Calculated properties

Crystal	Space group	Case	Method	Remark	Formation enthalpy [eV per atom]	measured
Sn2GeSe6	#12	2D slab, 1 layer thick	rev-vdW-DF2	-	-0.18	-
HgGeS	#156	-	MS1	doubtful: it includes the strain energy of another functional's geometry	-0.10	-
Na3AgAu2C6	C2/m	-	r2SCAN meta-GGA	-	0.19	-
Sc3Pt2Al	#71	-	DFT (PBEsol)	-	-1.00	-
Be2Sn2PAs3	#5	-	MACE-MPA-0 (machine-learned potential)	-	-0.20	-
HfZrN2	P-6m2	-	PET-OMat-S (machine-learned potential)	-	-1.77	-
K4Au4SeS7	#44	-	r2SCAN meta-GGA	-	-0.71	-
CsLiI2	#129	-	DFT (PBEsol)	-	-1.56	-
Ca6Sn2NF	#225	-	r2SCAN meta-GGA	-	-1.45	-
Ca3Ni2Ga4	#12	-	DFT (PBEsol)	-	-0.46	-
Rb2HgO2	#139	-	DFT (PBEsol)	-	-1.08	-
LaZn2As2	P-3m1	-	DFT-LDA	doubtful: it includes the strain energy of another functional's geometry	-0.65	-
AgBi2F8	#12	-	SevenNet-0 (machine-learned potential)	-	-2.02	-
Sn3Si5C4Ge4	#8	-	r2SCAN meta-GGA	-	0.28	-
Hf6In2N	#164	-	r2SCAN+SOC	-	-0.58	-
Ti3Nb3Ge2Si	P-62m	-	DFT (PBEsol)	-	-0.67	-
Ba2Ru2AsP	#74	-	r2SCAN meta-GGA	-	-0.88	-
MoSSe	#58	2D slab, 1 layer thick	r2SCAN+D3(BJ)	-	-0.83	-
HfGeO4	#141	-	MACE-MPA-0+D3(BJ) (machine-learned potential)	-	-2.83	-
Cs2KRbIn4O4	#1	-	DFT (PBEsol)	-	-1.12	-
BaPd3O4	#223	-	HSE06 hybrid DFT	doubtful: it includes the strain energy of another functional's geometry	-1.11	-
ZnNbF6	#148	-	DFT (PBEsol)	-	-2.67	-
Sn2Si5GeC2	#8	-	BLYP	doubtful: it includes the strain energy of another functional's geometry	0.43	-
CdZn3S3Se	#8	-	MS-PBEl	doubtful: it includes the strain energy of another functional's geometry	-0.67	-
ScZrTe	#129	-	PET-OMat-S (machine-learned potential)	-	-0.73	-
BaGa2O4	#227	-	PBEsol+D3	doubtful: it includes the strain energy of another functional's geometry	-2.19	-
LaRhAsF	#129	-	MS-B86bl	doubtful: it includes the strain energy of another functional's geometry	-2.04	-
AlB2-type CrB2	#191	-	DFT-LDA	doubtful: it includes the strain energy of another functional's geometry	-0.38	formation enthalpy -130 kJ/mol (298 K)
Rb2KAg3C6	#12	-	MACE-MPA-0 (machine-learned potential)	-	0.27	-
TiNb3C3	#160	-	rev-vdW-DF2	doubtful: it includes the strain energy of another functional's geometry	-0.64	-
ScIn2Te4	Imma	-	BEEF-vdW	doubtful: it includes the strain energy of another functional's geometry	-0.56	-
Sc2Pd2Pb	#127	-	SevenNet-0 (machine-learned potential)	-	-0.78	-